DFT results

ordered ScP0.5Sb0.5 (P6_3/mmc, hexagonal), cell parameters taken from Sc2PBi
functional: LDA
average DOS within approximately ±0.2 eV of the Fermi level: 0.393 states/eV per atom

NbRuCu (I4mm)
functional: AM05
average DOS within approximately ±0.2 eV of the Fermi level: 0.738 states/eV per atom
⟨vF⟩: 2.050 10⁵ m/s

MnPtNiGa (F-43m, cubic)
functional: LDA
average DOS within approximately ±0.2 eV of the Fermi level: 0.631 states/eV per atom
⟨vF⟩: 4.552 10⁵ m/s
DOS spin polarization near EF: -27.91 %
maximum atom-resolved spin moment: 3.307 μB

T′-La2CuO4 (I4/mmm, tetragonal), +2.4% [100]/[001] shear strain
functional: LDA
average DOS within approximately ±0.2 eV of the Fermi level: 0.170 states/eV per atom
energy difference ΔE with respect to the unstrained lattice: 1.305 meV atom⁻¹
shear stress σs: 1.258 GPa

CoPtNiGa (P4/nmm, tetragonal)
functional: PBEsol+SOC
average DOS within approximately ±0.2 eV of the Fermi level: 0.976 states/eV per atom
maximum atom-resolved spin moment: 1.156 μB
maximum absolute local orbital moment: 0.059 μB

Ru2Ni3 (Immm, orthorhombic)
functional: LDA
average DOS within approximately ±0.2 eV of the Fermi level: 1.331 states/eV per atom

CePt2Zn3 (P6/mmm, hexagonal)
functional: PBEsol+SOC
average DOS within approximately ±0.2 eV of the Fermi level: 1.456 states/eV per atom
maximum atom-resolved spin moment: 0.240 μB
maximum absolute local orbital moment: 0.121 μB

Ti3Cu5 (Cmmm, orthorhombic)
functional: r2SCAN
average DOS within approximately ±0.2 eV of the Fermi level: 1.055 states/eV per atom

KS (P6_3/mmc, hexagonal), wurtzite input cell
functional: optB88-vdW
average DOS within approximately ±0.2 eV of the Fermi level: 3.343 states/eV per atom
⟨vF⟩: 0.703 10⁵ m/s
E − E(P-62m): 701.0 meV atom⁻¹

KReBr6 (R-3, rhombohedral), under biaxial strain of -3% in the (0001) plane, other dimensions fixed
functional: OFR2
average DOS within approximately ±0.2 eV of the Fermi level: 0.559 states/eV per atom
DOS spin polarization near EF: 100 %
maximum atom-resolved spin moment: 1.647 μB

CsCl-type InP
functional: SCAN
average DOS within approximately ±0.2 eV of the Fermi level: 0.551 states/eV per atom
⟨vF⟩: 9.639 10⁵ m/s

Ta2GeSeTe (P3m1)
functional: r2SCAN+rVV10
average DOS within approximately ±0.2 eV of the Fermi level: 0.313 states/eV per atom

PbGeAs2 (P-4m2)
functional: WC
average DOS within approximately ±0.2 eV of the Fermi level: 0.501 states/eV per atom
⟨vF⟩: 5.235 10⁵ m/s

AuPd3 (Cmmm, orthorhombic)
functional: HSE06
remark: doubtful: it relaxed to a cell whose proportions differ from the given one's by over 8%
average DOS within approximately ±0.2 eV of the Fermi level: 0.936 states/eV per atom
⟨vF⟩: 3.547 10⁵ m/s

L11 PtCu (R-3m), +1.6% biaxial strain in the (10-10) plane
functional: BLYP
average DOS within approximately ±0.2 eV of the Fermi level: 0.464 states/eV per atom
⟨vF⟩: 7.039 10⁵ m/s
energy difference ΔE with respect to the unstrained lattice: 4.639 meV atom⁻¹
avg. in-plane stress (+ = tension): 3.769 GPa

V2FeNi3 (P4/mmm, tetragonal), cell parameters taken from Mn2FeNi3
functional: r2SCAN
average DOS within approximately ±0.2 eV of the Fermi level: 0.647 states/eV per atom
DOS spin polarization near EF: 1.35 %
maximum atom-resolved spin moment: 2.750 μB

Ti3NiS6 (R-3, rhombohedral)
functional: WC
average DOS within approximately ±0.2 eV of the Fermi level: 0.361 states/eV per atom

Y4Ag3Zn (P4/mmm, tetragonal), -1% biaxial strain parallel to (001)
functional: LDA
average DOS within approximately ±0.2 eV of the Fermi level: 0.735 states/eV per atom

CoIn2 (Cmc2_1, orthorhombic), at a pressure of 7.5 GPa
functional: r2SCAN
average DOS within approximately ±0.2 eV of the Fermi level: 0.474 states/eV per atom
enthalpy relative to the Fddd phase: 113.3 meV atom⁻¹

WPt2Se3Te3 (Cm, monoclinic), at a pressure of 4 GPa
functional: rVV10
average DOS within approximately ±0.2 eV of the Fermi level: 0.645 states/eV per atom
modulus of rigidity (Hill average): 27.60 GPa
E_VRH: 73.50 GPa
Poisson's ratio (Hill): 0.332

TiOCl (Pmmn)
functional: rev-vdW-DF2
remark: doubtful: the average over energy may be far from the value at the Fermi level itself, and can even change the other way
average DOS within approximately ±0.2 eV of the Fermi level: 0.521 states/eV per atom

Rh6NiCu (C2/m)
functional: PBEsol
average DOS within approximately ±0.2 eV of the Fermi level: 1.308 states/eV per atom
DOS spin polarization near EF: -4.75 %
maximum atom-resolved spin moment: 0.486 μB

Ba2IrZnO6 (Fm-3m, cubic)
functional: WC
average DOS within approximately ±0.2 eV of the Fermi level: 0.453 states/eV per atom
DOS spin polarization near EF: 25.26 %
maximum atom-resolved spin moment: 1.170 μB

Fe2Pd6CuAg (Cm, monoclinic)
functional: rSCAN
average DOS within approximately ±0.2 eV of the Fermi level: 0.563 states/eV per atom
DOS spin polarization near EF: -47.03 %
maximum atom-resolved spin moment: 3.278 μB

Ag4Hg5Al (P4/mmm, tetragonal)
functional: r2SCAN
average DOS within approximately ±0.2 eV of the Fermi level: 0.281 states/eV per atom

W4Nb5 (P-3m1, trigonal)
functional: r2SCAN+SOC
average DOS within approximately ±0.2 eV of the Fermi level: 0.707 states/eV per atom

Mg2Lu3In (Cmmm, orthorhombic), cell parameters taken from Mg2La3In
functional: PBEsol
average DOS within approximately ±0.2 eV of the Fermi level: 0.882 states/eV per atom

ZrCu4Cd (F-43m, cubic)
functional: HSE06
average DOS within approximately ±0.2 eV of the Fermi level: 0.142 states/eV per atom
modulus of rigidity (Hill average): 63.05 GPa
E_VRH: 161.8 GPa
elastic stiffness constant C11: 194.2 GPa
elastic stiffness constant C12: 89.78 GPa
elastic stiffness constant C44: 71.54 GPa

VSn2Se6 (C2/m, monoclinic)
functional: vdW-DF-C09
average DOS within approximately ±0.2 eV of the Fermi level: 0.540 states/eV per atom
DOS spin polarization near EF: 70.39 %
maximum atom-resolved spin moment: 1.286 μB

VNi4S4 (I-42m, tetragonal)
functional: HSE06
average DOS within approximately ±0.2 eV of the Fermi level: 0.592 states/eV per atom

SmAg2Zn (R-3m, rhombohedral)
functional: PBEsol
remark: doubtful
average DOS within approximately ±0.2 eV of the Fermi level: 3.088 states/eV per atom

Mg2Hg2S3Te (Pmmm, orthorhombic)
functional: PBEsol
average DOS within approximately ±0.2 eV of the Fermi level: 0.196 states/eV per atom